With CCSD(T)//ωB97X-D3(BJ), we obtain for the gas-phase dissociation CFClBr2 → CFClBr + Br (remark: not checked against measurements) a dissociation energy at 0 K of 2.51 eV.

Calculations on the gas-phase dissociation NsBu2 → CH3CH2CH(CH3)N + CH3CHCH2CH3 (parent molecule: di-sec-butylaminyl radical) with CCSD(T)//ωB97X-D3(BJ) (remark: not checked against measurements) yield a dissociation energy at 0 K of 3.20 eV.

With B2GP-PLYP-D3(BJ)//ωB97X-D3(BJ), we obtain for gas-phase CH2FCN fragmenting into CHFCN and atomic hydrogen (parent molecule: fluoroacetonitrile) (remark: not checked against measurements) a dissociation energy at 0 K of 3.87 eV.

Calculations on the gas-phase dissociation Si2H5 → SiH2 + SiH3 with PBE0-D3(BJ)//ωB97X-D3(BJ) (remark: not checked against measurements) yield a dissociation energy at 0 K of 2.60 eV.

With B2GP-PLYP-D3(BJ)//ωB97X-D3(BJ), we obtain for the gas-phase dissociation GeMe(vinyl) → Ge(vinyl) + CH3 (remark: not checked against measurements) a dissociation energy at 0 K of 2.74 eV.

With ωB97M-V//ωB97X-D3(BJ), we obtain for the gas-phase dissociation Hdmae → CH2NMe2 + CH2OH (parent molecule: 2-dimethylaminoethanol) (remark: not checked against measurements) a dissociation energy at 0 K of 3.34 eV.

Calculations on gas-phase TeO2F2 fragmenting into TeOF2 and atomic oxygen with r2SCAN-D4//ωB97X-D3(BJ) (remark: not checked against measurements) yield a dissociation energy at 0 K of 1.97 eV.

With r2SCAN-D4//ωB97X-D3(BJ), we obtain for the gas-phase dissociation BF3(NCMe) → BF3 + MeCN (NCMe: acetonitrile) (remark: not checked against measurements) a dissociation energy at 0 K of 0.35 eV.

Calculations on MoO2Cl2(OH2)(g) dissociating to MoO2Cl2(g) and H2O(g) with ωB97M-V//ωB97X-D3(BJ) (remark: not checked against measurements) yield a dissociation energy at 0 K of 0.35 eV.

With CCSD(T)//ωB97X-D3(BJ), we obtain for TiCl2(OH)(g) dissociating to TiCl2(g) and OH(g) (remark: not checked against measurements) a dissociation energy at 0 K of 5.11 eV.

Calculations on gas-phase CuCl(CO) fragmenting into Cu(CO) and atomic chlorine with ωB97M-V//ωB97X-D3(BJ) (remark: not checked against measurements) yield a dissociation energy at 0 K of 5.07 eV.

Calculations on the gas-phase dissociation SiMe2(NH2) → SiMe2 + NH2 with B2GP-PLYP-D3(BJ)//ωB97X-D3(BJ) (remark: not checked against measurements) yield a dissociation energy at 0 K of 3.47 eV.

With PBE0-D3(BJ)//ωB97X-D3(BJ), we obtain for the gas-phase dissociation AcOEt → OEt + CH3CO (parent molecule: ethyl acetate) (remark: not checked against measurements; a structure keeps a stray imaginary mode) a dissociation energy at 0 K of 4.07 eV.

With PBE0-D3(BJ)//ωB97X-D3(BJ), we obtain for the gas-phase dissociation ZnMe(SH) → Zn(SH) + CH3 (remark: not checked against measurements) a dissociation energy at 0 K of 3.02 eV.

Calculations on InCl(AsH3)(g) dissociating to InCl(g) and AsH3(g) with PBE0-D3(BJ)//ωB97X-D3(BJ) (remark: not checked against measurements) yield a dissociation energy at 0 K of 0.18 eV.

With r2SCAN-D4//ωB97X-D3(BJ), we obtain for gas-phase MoF2(OH) fragmenting into MoF(OH) and atomic fluorine (remark: not checked against measurements) a dissociation energy at 0 K of 5.54 eV.